First-principles data

As measured, BeTe (F-43m) has a smallest direct gap of 4.1 eV (298 K). Calculations on beryllium telluride (P6$_3$mc, No. 186) with hybrid DFT (HSE06) yield a calculated direct gap E$_g$^dir of 3.72 eV.